First-principles data

| Compound | Space group | System | Method | Remark | Result | lab value |
|---|---|---|---|---|---|---|
| SrV3O8 | C2/m | (100) facet, film thickness 4.3 Å | r²SCAN+SOC | - | maximum site-projected spin moment 0.566 μ_B; largest orbital moment magnitude on any atom 0.004 μ_B | - |
| Fe2Pt2Ni3 | I4/mmm | - | GGA-PBEsol | - | c13 193.4 GPa; c33 274.1 GPa; c44 90.11 GPa; maximum site-projected spin moment 2.747 μ_B; VRH Poisson's ratio 0.343; longitudinal wave velocity of the polycrystalline aggregate 5.047 km/s | - |
| ordered In0.5Ga0.5P0.5Sb0.5 | P3m1 | substitutional tellurium on the antimony site (Te_{Sb}), on 1 of 9 sublattice sites | MACE-MPA-0 (machine-learned potential) | - | substitutional energy -0.20 eV | - |
| L12 Ni3Fe | Pm-3m | V substituting for Ni, 1 in 24 | WC | doubtful | density of states within about 0.4 eV of the Fermi energy 0.912 states/eV per atom; spin polarization P close to the Fermi level -53.32 %; M_tot per cell 34.38 μ_B; maximum site-projected spin moment 2.814 μ_B | - |
| Ta4AlC3 MAX phase | - | substitutional cadmium on the aluminum site (Cd_{Al}), 16.7% Cd-doped | HSE | - | density of states within about 0.4 eV of the Fermi energy 0.238 states/eV per atom | - |
| Y5N | R-3m | (11-20) surface, 5.2 Å film | r²SCAN | - | E_vac − EF 2.96 eV | - |
| Ca2SnS4 | Pbam | neutral hydrogen interstitial (H_{i}), periodic cell with 28 atoms | LAK | - | calculated largest gap near EF 1.311 eV; calculated energy separation between the highest filled and lowest empty states 0.000 eV | undoped Ca2SnS4 (orthorhombic): band gap = 2.32 eV |
| KH3O2 | P21/c | neutral hydrogen vacancy (V_{H}) (site 1 of 3), 24-atom host supercell, chemical potentials taken from the elemental phases | GGA-PBEsol | - | E_form 3.11 eV | - |
| RuCuGa2 | P4/mmm | (110) facet, film thickness 6.6 Å | WC | - | density of states within about 0.2 eV of the Fermi energy 0.426 states/eV per atom | - |
| CoFCl | P21/m | two-dimensional (2D) nanosheet, 2-layer | r²SCAN+rVV10 | - | E_vac − E_CBM 5.06 eV | - |
| AuAlClBr3 | P1 | - | HSE06+D3 | - | volume 33.9 Å³ per atom | - |
| Rb2LiLuCl6 | Fm-3m | neutral lithium vacancy (V_{Li}), periodic cell with 40 atoms | RS-DDH | - | calculated largest gap near EF 7.053 eV; maximum site-projected spin moment 0.145 μ_B | - |
| In4Ga2AlP7 | R3m | neutral indium vacancy (V_{In}) (site 4 of 4), periodic cell with 42 atoms | HSE | doubtful: the moment doesn't fit the electron count, so bands are partly filled on this k-mesh | calculated largest gap near EF 0.407 eV; calculated energy separation between the highest filled and lowest empty states 0.000 eV; M_tot per cell 1.5 μ_B; maximum site-projected spin moment 0.352 μ_B | - |
| Cs3PtO4 | I4/mmm | (100) surface, 13.5 Å film | HSE | - | calculated Eg 0.00 eV | - |
| Sr4CaTe5 | I4/mmm | (110) surface, 9.8 Å film | r²SCAN | - | IP 4.71 eV | - |
| LaZnSn | P63/mmc | substitutional zirconium on the lanthanum site (Zr_{La}) (site 1 of 2), on 1 of 12 sublattice sites | GGA-PBEsol | - | density of states within about 0.4 eV of the Fermi energy 0.332 states/eV per atom | - |